We ran PBEsol+SOC on trigonal SrMnSeO6 in P312 (constrained to the SrMnSO6 lattice) and found that its magnetic moment per atom is 0.3 μB/atom. We ran HSE12s on hexagonal U3O8 in P-62m and found that its magnetic moment per atom is 0.2 μB/atom.